formula; system; functional; remark; result
an extra Ir atom in amorphous NbN; relaxed from the largest voids, mean over sites; RPBE on r²SCAN geometries; "the same calculation in r2SCAN missed its lab check; a learned potential made the glass; other atoms move most in some hops; an estimate, as the glass settled further at some sites; the glass settled further at some sites; single hops understate the barrier to diffusion"; E_sol(TS) of the lowest-barrier hop, ref. bulk Ir 2.57 eV
interstitial Mg in amorphous W2N; relaxed from the largest voids, mean over sites; RPBE on r²SCAN geometries; "the same calculation in r2SCAN missed its lab check; a learned potential made the glass; the glass settled further at some sites; an estimate, as the glass settled further at some sites; single hops understate the barrier to diffusion"; E_sol(TS) of the lowest-barrier hop, ref. bulk Mg 1.61 eV
interstitial Ag in amorphous Ru50Ti50; relaxed from the largest voids, mean over sites; RPBE on r²SCAN geometries; "not checked against measurements; a learned potential made the glass; a lower path may be missing; the glass settled further at some sites; other atoms move most in some hops"; E_sol(TS) of the lowest-barrier hop, ref. bulk Ag 2.31 eV
interstitial Ta in amorphous MoN; relaxed from the largest voids, mean over sites; DFT-r2SCAN; "this method missed its lab check; a learned potential made the glass; some hops end in hardly any well; an estimate, as the glass settled further at some sites; other atoms move most in some hops; single hops understate the barrier to diffusion"; E_sol(TS) of the lowest-barrier hop, ref. bulk Ta 0.58 eV
interstitial K in amorphous Ta36Si14N50; relaxed from the largest voids, mean over sites; PBEsol on r²SCAN geometries; "the same calculation in r2SCAN missed its lab check; a learned potential made the glass; the glass settled further at some sites; an estimate, as the glass settled further at some sites; single hops understate the barrier to diffusion"; E_sol(TS) of the lowest-barrier hop, ref. bulk K 3.25 eV